DFT results

crystal, case, theory, remark, result
acid attack by aqueous H₃O⁺ on Si(OH)F₂-OH that hydrolyzes its Si-O bond, "with 3 extra explicit water molecules and 1 M etchant, via an associative route", ωB97M-V/SMD//B3LYP-D4, "this method missed its lab check; the change with temperature is unreliable; probably too high, as the hydronium must stay beside the bond", "effective activation Gibbs energy at 80 °C (maximum rise above the lowest preceding minimum, reactants included) 69.3 kJ mol⁻¹; log10 of the per-bond transition state theory rate in s⁻¹ at 80 °C in 1 M etchant 2.6; effective activation Gibbs energy at 160 °C (maximum rise above the lowest preceding minimum, reactants included) 85.2 kJ mol⁻¹; log10 of the per-bond transition state theory rate in s⁻¹ at 160 °C in 1 M etchant 2.7"
aqueous cleavage of the Si-N bond of Si(NH2)2(OH)-NHSiH3 (a cluster model of silicon nitride) by water (helped by acetic acid), "with 3 extra explicit water molecules and 1 M etchant, via an associative route", ωB97M-V/SMD//B3LYP-D4, "this method missed its lab check; the change with temperature is unreliable; probably overstates the barrier, as another protonated group would leave first; ωB97M-V's Si-N barriers are far below those from measured etch rates", "effective activation Gibbs energy at 80 °C (maximum rise above the lowest preceding minimum, reactants included) 43.8 kJ mol⁻¹; log10 of the per-bond transition state theory rate in s⁻¹ at 80 °C in 1 M etchant 6.4"
the aqueous oxidation of the Ge-Si bond of GeH2(SiH3)-SiH3 (a cluster model of SiGe) by HO2⁻, "6 further explicit waters, etchant at 1 mol/L, multistep oxidation", ωB97M-V/SMD//B3LYP-D4, this method missed its lab check; the change with temperature is unreliable; ωB97M-V's barriers for Ge and SiGe are far above those from measured etch rates, "effective activation Gibbs energy at 80 °C (maximum rise above the lowest preceding minimum, reactants included) 61.3 kJ mol⁻¹; log10 of the per-bond transition state theory rate in s⁻¹ at 80 °C in 1 M etchant 3.8"
water attack facilitated by HF(aq) on the SiN_x model cluster Si(OH)₃-NHSiH₃ with rupture of the Si–N bond, "with 3 extra explicit water molecules and 1 M etchant, via an associative route", ωB97M-V/SMD//B3LYP-D4, this method missed its lab check; the change with temperature is unreliable; ωB97M-V's Si-N barriers are far below those from measured etch rates, ΔG‡ at 80 °C (maximum rise in G from the reactants or any prior on- or off-path minimum) 61.1 kJ mol⁻¹; log10 of the per-bond transition state theory rate in s⁻¹ at 80 °C in 1 M etchant 3.8
cleavage of the Si–O bond by aqueous F⁻ in the Si(OH)₃-OSi(OH)₃ cluster model of SiO₂, "with 2 extra explicit water molecules and 1 M etchant, via an associative route", ωB97M-V/SMD//B3LYP-D4, this method missed its lab check; the change with temperature is unreliable, "effective activation Gibbs energy at 80 °C (maximum rise above the lowest preceding minimum, reactants included) 55.8 kJ mol⁻¹; log10 of the per-bond transition state theory rate in s⁻¹ at 80 °C in 1 M etchant 4.6"
cleavage of the Si–N bond by aqueous OH⁻ in the Si(OH)₃-N(CH₃)₂ cluster model of SiCN, "with 3 extra explicit water molecules and 1 M etchant, via an associative route", ωB97M-V/SMD//B3LYP-D4, this method missed its lab check; the change with temperature is unreliable; ωB97M-V's Si-N barriers are far below those from measured etch rates, "effective activation Gibbs energy at 80 °C (maximum rise above the lowest preceding minimum, reactants included) 53.4 kJ mol⁻¹; log10 of the per-bond transition state theory rate in s⁻¹ at 80 °C in 1 M etchant 5.0"
aqueous cleavage of the Si-O bond of Si(OH)3-OPO(OH)2 (a cluster model of phosphosilicate glass) by water (helped by H3PO4), "with 3 extra explicit water molecules and 1 M etchant, via an associative route", ωB97M-V/SMD//B3LYP-D4, this method missed its lab check; the change with temperature is unreliable, "effective activation Gibbs energy at 80 °C (maximum rise above the lowest preceding minimum, reactants included) 46.3 kJ mol⁻¹; log10 of the per-bond transition state theory rate in s⁻¹ at 80 °C in 1 M etchant 6.0; effective activation Gibbs energy at 160 °C (maximum rise above the lowest preceding minimum, reactants included) 66.2 kJ mol⁻¹; log10 of the per-bond transition state theory rate in s⁻¹ at 160 °C in 1 M etchant 5.0"
"Si(NH₂)₃-NHSiH₃ + H₃O⁺ acid hydrolysis reaction in water (Si–N cleavage, silicon nitride cluster model)", "with 3 extra explicit water molecules and 1 M etchant, via an associative route", ωB97M-V/SMD//B3LYP-D4, "this method missed its lab check; the change with temperature is unreliable; probably overstates the barrier, as another protonated group would leave first; another path, with a much lower barrier, may be taken instead; ωB97M-V's Si-N barriers are far below those from measured etch rates", "effective activation Gibbs energy at 80 °C (maximum rise above the lowest preceding minimum, reactants included) 64.2 kJ mol⁻¹; log10 of the per-bond transition state theory rate in s⁻¹ at 80 °C in 1 M etchant 3.4; effective activation Gibbs energy at 160 °C (maximum rise above the lowest preceding minimum, reactants included) 66.6 kJ mol⁻¹; log10 of the per-bond transition state theory rate in s⁻¹ at 160 °C in 1 M etchant 4.9"
aqueous cleavage of the Si-O bond of Si(OSi(OH)3)2F-OSi(OH)3 (a cluster model of SiO2) by water (helped by H3PO4), "with 3 extra explicit water molecules and 1 M etchant, via an associative route", ωB97M-V/SMD//B3LYP-D4, this method missed its lab check; the change with temperature is unreliable, "effective activation Gibbs energy at 80 °C (maximum rise above the lowest preceding minimum, reactants included) 80.8 kJ mol⁻¹; log10 of the per-bond transition state theory rate in s⁻¹ at 80 °C in 1 M etchant 0.9; effective activation Gibbs energy at 160 °C (maximum rise above the lowest preceding minimum, reactants included) 101.4 kJ mol⁻¹; log10 of the per-bond transition state theory rate in s⁻¹ at 160 °C in 1 M etchant 0.7"
the aqueous cleavage of the Si-O bond of Si(OSiH3)(OH)2-OSiH3 (a cluster model of SiO2) by water (helped by H3PO4), "3 further explicit waters, etchant at 1 mol/L, associative path", ωB97M-V/SMD//B3LYP-D4, this method missed its lab check; the change with temperature is unreliable, "effective activation Gibbs energy at 80 °C (maximum rise above the lowest preceding minimum, reactants included) 101.1 kJ mol⁻¹; log10 of the per-bond transition state theory rate in s⁻¹ at 80 °C in 1 M etchant -2.1; effective activation Gibbs energy at 160 °C (maximum rise above the lowest preceding minimum, reactants included) 120.6 kJ mol⁻¹; log10 of the per-bond transition state theory rate in s⁻¹ at 160 °C in 1 M etchant -1.6"
oxidative reaction of H₂O₂ with the Si–H bond of Si(GeH₃)(SiH₃)(OH)–H (a molecular model of SiGe) in aqueous medium, "stepwise oxidative pathway, 1 M etchant, 3 added explicit waters", ωB97M-V/SMD//B3LYP-D4, this method missed its lab check; the change with temperature is unreliable, "effective activation Gibbs energy at 80 °C (maximum rise above the lowest preceding minimum, reactants included) 138.5 kJ mol⁻¹; log10 of the per-bond transition state theory rate in s⁻¹ at 80 °C in 1 M etchant -7.6"
"aqueous cleavage of the Si-H bond of SiH-H on an edge of a ten-atom cage cut from silicon and capped with H, as on a (100) face (a cluster model of silicon) by water", "in neat water with 3 additional explicit waters, direct route without adduct formation", ωB97M-V/SMD//B3LYP-D4, this method missed its lab check; the change with temperature is unreliable, "effective activation Gibbs energy at 80 °C (maximum rise above the lowest preceding minimum, reactants included) 143.9 kJ mol⁻¹; log10(k_Eyring/s⁻¹) per bond at 80 °C in pure water -8.4; effective activation Gibbs energy at 160 °C (maximum rise above the lowest preceding minimum, reactants included) 158.5 kJ mol⁻¹; log10(k_Eyring/s⁻¹) per bond at 160 °C in pure water -6.2"
the aqueous cleavage of the Nb-N bond of NbO(OH)2-NHNbO(OH)2 (a cluster model of the oxidised surface of a nitride of Nb) by HF with H3O⁺, "3 further explicit waters, etchant at 1 mol/L, its parts already together, a path on which the metal first binds the new group", ωB97M-V/SMD//B3LYP-D4, "this method missed its lab check; the change with temperature is unreliable; the metal has fewer neighbors than in many solids, so may react far more easily than its film; the metal may hold too few waters; ωB97M-V's barriers on metals are below measured ones; forms with a further bridge, which can be much lower, were left out", "effective activation Gibbs energy at 80 °C (maximum rise above the lowest preceding minimum, reactants included) 46.4 kJ mol⁻¹; log10 k (Eyring, per bond, k in s⁻¹, 80 °C, 1 M preassociated etchant) 6.0"
the aqueous cleavage of the Zr-N bond of ZrF3-NHZr(OH)3 (a cluster model of the oxidised surface of a nitride of Zr) by HF, "3 further explicit waters, etchant at 1 mol/L, a path on which the metal first binds the new group", ωB97M-V/SMD//B3LYP-D4, "this method missed its lab check; the change with temperature is unreliable; the metal has fewer neighbors than in many solids, so may react far more easily than its film; the metal may hold too few waters; ωB97M-V's barriers on metals are below measured ones; forms with a further bridge, which can be much lower, were left out", "effective activation Gibbs energy at 80 °C (maximum rise above the lowest preceding minimum, reactants included) 61.0 kJ mol⁻¹; log10 of the per-bond transition state theory rate in s⁻¹ at 80 °C in 1 M etchant 3.8"
the aqueous cleavage of the Si-H bond of Si(BH3⁻)(SiH3)(OH)-H (a cluster model of silicon with boron) by OH⁻, "3 further explicit waters, etchant at 1 mol/L, associative path", ωB97M-V/SMD//B3LYP-D4, this method missed its lab check; the change with temperature is unreliable; continuum solvation is poor at so high a charge, "effective activation Gibbs energy at 80 °C (maximum rise above the lowest preceding minimum, reactants included) 86.8 kJ mol⁻¹; log10 of the per-bond transition state theory rate in s⁻¹ at 80 °C in 1 M etchant 0.0"
aqueous reaction Si(NH₂)₂NH(SiH₂NH) (ring cluster model of silicon nitride) + HF with Si–N cleavage at Si(NH₂)₂-NH, "with 3 extra explicit water molecules and 1 M etchant, via an associative route", ωB97M-V/SMD//B3LYP-D4, "this method missed its lab check; the change with temperature is unreliable; probably overstates the barrier, as another protonated group would leave first; ωB97M-V's Si-N barriers are far below those from measured etch rates", "effective activation Gibbs energy at 80 °C (maximum rise above the lowest preceding minimum, reactants included) 21.4 kJ mol⁻¹; log10 of the per-bond transition state theory rate in s⁻¹ at 80 °C in 1 M etchant 9.7"
Si-O cleavage by aqueous HF/CH3COOH in a Si(OH)F₂-OSiH₃ cluster representing SiO₂, "microsolvated by 3 additional H2O, c(preassociated etchant) = 1 mol/L, associative path", ωB97M-V/SMD//B3LYP-D4, this method missed its lab check; the change with temperature is unreliable, "effective activation Gibbs energy at 80 °C (maximum rise above the lowest preceding minimum, reactants included) 48.8 kJ mol⁻¹; log10 k (Eyring, per bond, k in s⁻¹, 80 °C, 1 M preassociated etchant) 5.6"
F⁻-induced Si-O bond rupture with NH₄⁺ present in the Si(OH)₂F-OSiH₃ cluster model of SiO₂ in aqueous media, "microsolvated by 3 additional H2O, c(preassociated etchant) = 1 mol/L, associative path", ωB97M-V/SMD//B3LYP-D4, this method missed its lab check; the change with temperature is unreliable, "effective activation Gibbs energy at 80 °C (maximum rise above the lowest preceding minimum, reactants included) 74.5 kJ mol⁻¹; log10 k (Eyring, per bond, k in s⁻¹, 80 °C, 1 M preassociated etchant) 1.9"
"aqueous reaction Si(NH₂)F₂-NH₂ + HF + H₃O⁺ (Si–N cleavage, silicon nitride cluster model)", "microsolvated by 3 additional H2O, c(preassociated etchant) = 1 mol/L, associative path", ωB97M-V/SMD//B3LYP-D4, this method missed its lab check; the change with temperature is unreliable; ωB97M-V's Si-N barriers are far below those from measured etch rates, "effective activation Gibbs energy at 80 °C (maximum rise above the lowest preceding minimum, reactants included) 76.6 kJ mol⁻¹; log10 k (Eyring, per bond, k in s⁻¹, 80 °C, 1 M preassociated etchant) 1.5"
"aqueous cleavage of the Zn-O bond of Zn(OH)(H2O)2-OGa(OH)2(H2O) (a cluster model of an oxide of In, Ga, Zn or Sn, such as IGZO or ITO) by water", "microsolvated by 3 additional waters, hydrolysis in pure water", ωB97M-V/SMD//B3LYP-D4, "this method missed its lab check; the change with temperature is unreliable; the metal has fewer neighbors than in many solids, so may react far more easily than its film; the metal may hold too few waters; ωB97M-V's barriers on metals are below measured ones; forms with a further bridge, which can be much lower, were left out", "effective activation Gibbs energy at 80 °C (maximum rise above the lowest preceding minimum, reactants included) 35.1 kJ mol⁻¹; log10(k_Eyring/s⁻¹) per bond at 80 °C in pure water 7.7; effective activation Gibbs energy at 160 °C (maximum rise above the lowest preceding minimum, reactants included) 50.0 kJ mol⁻¹; log10(k_Eyring/s⁻¹) per bond at 160 °C in pure water 6.9"
the aqueous cleavage of the Si-O bond of SiF2-O in the ring SiF2O(SiH2O)3 (a cluster model of SiO2) by HF2⁻, "3 further explicit waters, etchant at 1 mol/L, associative path", ωB97M-V/SMD//B3LYP-D4, this method missed its lab check; the change with temperature is unreliable, "effective activation Gibbs energy at 80 °C (maximum rise above the lowest preceding minimum, reactants included) 32.7 kJ mol⁻¹; log10 of the per-bond transition state theory rate in s⁻¹ at 80 °C in 1 M etchant 8.0"
the aqueous cleavage of the Ga-O bond of Ga(OH)F(H2O)-OGa(OH)2(H2O) (a cluster model of Ga2O3) by water, "3 further explicit waters, in pure water, hydrolysis", ωB97M-V/SMD//B3LYP-D4, "this method missed its lab check; the change with temperature is unreliable; the metal has fewer neighbors than in many solids, so may react far more easily than its film; the metal may hold too few waters; ωB97M-V's barriers on metals are below measured ones; forms with a further bridge, which can be much lower, were left out", "effective activation Gibbs energy at 80 °C (maximum rise above the lowest preceding minimum, reactants included) 29.3 kJ mol⁻¹; log10(k_Eyring/s⁻¹) per bond at 80 °C in pure water 8.5; effective activation Gibbs energy at 160 °C (maximum rise above the lowest preceding minimum, reactants included) 45.9 kJ mol⁻¹; log10(k_Eyring/s⁻¹) per bond at 160 °C in pure water 7.4"
hydrolytic cleavage of the Si–O bond in aqueous Si(CH₃)₃-OCH₂CH₃, "in neat water with 3 additional explicit waters, direct route without adduct formation", ωB97M-V/SMD//B3LYP-D4, this method missed its lab check; the change with temperature is unreliable, "effective activation Gibbs energy at 80 °C (maximum rise above the lowest preceding minimum, reactants included) 154.6 kJ mol⁻¹; log10(k_Eyring/s⁻¹) per bond at 80 °C in pure water -10.0; effective activation Gibbs energy at 160 °C (maximum rise above the lowest preceding minimum, reactants included) 169.0 kJ mol⁻¹; log10(k_Eyring/s⁻¹) per bond at 160 °C in pure water -7.4"
aqueous cleavage of the Si-N bond of Si(NH2)3-NHSiH3 (a cluster model of silicon nitride) by water (helped by NH4⁺), "with 3 extra explicit water molecules and 1 M etchant, via an associative route", ωB97M-V/SMD//B3LYP-D4, "this method missed its lab check; the change with temperature is unreliable; probably overstates the barrier, as another protonated group would leave first; ωB97M-V's Si-N barriers are far below those from measured etch rates", "effective activation Gibbs energy at 80 °C (maximum rise above the lowest preceding minimum, reactants included) 52.6 kJ mol⁻¹; log10 of the per-bond transition state theory rate in s⁻¹ at 80 °C in 1 M etchant 5.1"
acid hydrolysis of the Ge–Si bond in the SiGe cluster model GeH₂(SiH₃)-SiH₃ by aqueous H₃O⁺, "adduct-free direct pathway, 1 M etchant, 3 added explicit waters", ωB97M-V/SMD//B3LYP-D4, this method missed its lab check; the change with temperature is unreliable; ωB97M-V's barriers for Ge and SiGe are far above those from measured etch rates, "effective activation Gibbs energy at 80 °C (maximum rise above the lowest preceding minimum, reactants included) 214.8 kJ mol⁻¹; log10 of the per-bond transition state theory rate in s⁻¹ at 80 °C in 1 M etchant -18.9; effective activation Gibbs energy at 160 °C (maximum rise above the lowest preceding minimum, reactants included) 229.0 kJ mol⁻¹; log10 of the per-bond transition state theory rate in s⁻¹ at 160 °C in 1 M etchant -14.7"
"the aqueous cleavage of the Si-O bond of Si(CH3)-O at a corner of the cage Si4O6, whose other corners bear H (a cluster model of a low-k organosilicate) by HF with H3O⁺", "3 further explicit waters, etchant at 1 mol/L, its parts already together, associative path", ωB97M-V/SMD//B3LYP-D4, this method missed its lab check; the change with temperature is unreliable, "effective activation Gibbs energy at 80 °C (maximum rise above the lowest preceding minimum, reactants included) 85.8 kJ mol⁻¹; log10 k (Eyring, per bond, k in s⁻¹, 80 °C, 1 M preassociated etchant) 0.2"
the aqueous cleavage of the B-N bond of B(OH)2-NHB(NH2)2 (a cluster model of boron nitride) by water (helped by H3PO4), "3 further explicit waters, etchant at 1 mol/L, associative path", ωB97M-V/SMD//B3LYP-D4, this method missed its lab check; the change with temperature is unreliable, "effective activation Gibbs energy at 80 °C (maximum rise above the lowest preceding minimum, reactants included) 51.5 kJ mol⁻¹; log10 of the per-bond transition state theory rate in s⁻¹ at 80 °C in 1 M etchant 5.3; effective activation Gibbs energy at 160 °C (maximum rise above the lowest preceding minimum, reactants included) 68.5 kJ mol⁻¹; log10 of the per-bond transition state theory rate in s⁻¹ at 160 °C in 1 M etchant 4.7"
Si-O bond-breaking step in wet etching of low-k SiCOH (modeled by the Si(OSiH₃)(CH₃)₂-OSiH₃ cluster) by HF in water, "with 3 extra explicit water molecules and 1 M etchant, via an associative route", ωB97M-V/SMD//B3LYP-D4, this method missed its lab check; the change with temperature is unreliable, "effective activation Gibbs energy at 80 °C (maximum rise above the lowest preceding minimum, reactants included) 101.0 kJ mol⁻¹; log10 of the per-bond transition state theory rate in s⁻¹ at 80 °C in 1 M etchant -2.1"
aqueous cleavage of the Hf-O bond of Hf(OH)3-OZr(OH)3 (a cluster model of doped or mixed HfO2) by F⁻, "3 additional explicit waters, etchant concentration 1 mol/L, via initial coordination of the entering group to the metal", ωB97M-V/SMD//B3LYP-D4, "this method missed its lab check; the change with temperature is unreliable; the metal has fewer neighbors than in many solids, so may react far more easily than its film; the metal may hold too few waters; ωB97M-V's barriers on metals are below measured ones; forms with a further bridge, which can be much lower, were left out", "effective activation Gibbs energy at 80 °C (maximum rise above the lowest preceding minimum, reactants included) 62.3 kJ mol⁻¹; log10 of the per-bond transition state theory rate in s⁻¹ at 80 °C in 1 M etchant 3.6"
the aqueous cleavage of the Si-N bond of Si(NH2)(OH)2-N(SiH3)2 (a cluster model of silicon nitride) by water (helped by H3PO4), "3 further explicit waters, etchant at 1 mol/L, associative path", ωB97M-V/SMD//B3LYP-D4, this method missed its lab check; the change with temperature is unreliable; ωB97M-V's Si-N barriers are far below those from measured etch rates, "effective activation Gibbs energy at 80 °C (maximum rise above the lowest preceding minimum, reactants included) 32.1 kJ mol⁻¹; log10 of the per-bond transition state theory rate in s⁻¹ at 80 °C in 1 M etchant 8.1; effective activation Gibbs energy at 160 °C (maximum rise above the lowest preceding minimum, reactants included) 49.7 kJ mol⁻¹; log10 of the per-bond transition state theory rate in s⁻¹ at 160 °C in 1 M etchant 7.0"
cleavage of the W–O bond by aqueous OH⁻ in the WO₂(OH)-OWO₂OH cluster model of WO₃, "1 further explicit water, etchant at 1 mol/L, hydrolysis", ωB97M-V/SMD//B3LYP-D4, "this method missed its lab check; the change with temperature is unreliable; the metal has fewer neighbors than in many solids, so may react far more easily than its film; the metal may hold too few waters; with so few waters the separated reactants lie too high, so the etchant seems too reactive; ωB97M-V's barriers on metals are below measured ones; forms with a further bridge, which can be much lower, were left out", "effective activation Gibbs energy at 80 °C (maximum rise above the lowest preceding minimum, reactants included) 6.0 kJ mol⁻¹; log10 of the per-bond transition state theory rate in s⁻¹ at 80 °C in 1 M etchant 12.0"
"aqueous reaction Si(NH₂)₃-NHSiH₃ + H₃PO₄ + H₃O⁺ (Si–N cleavage, silicon nitride cluster model)", "microsolvated by 3 additional H2O, c(preassociated etchant) = 1 mol/L, associative path", ωB97M-V/SMD//B3LYP-D4, "this method missed its lab check; the change with temperature is unreliable; probably overstates the barrier, as another protonated group would leave first; ωB97M-V's Si-N barriers are far below those from measured etch rates", "effective activation Gibbs energy at 80 °C (maximum rise above the lowest preceding minimum, reactants included) 41.8 kJ mol⁻¹; log10 k (Eyring, per bond, k in s⁻¹, 80 °C, 1 M preassociated etchant) 6.7; effective activation Gibbs energy at 160 °C (maximum rise above the lowest preceding minimum, reactants included) 41.2 kJ mol⁻¹; log10 k (Eyring, per bond, k in s⁻¹, 160 °C, 1 M preassociated etchant) 8.0"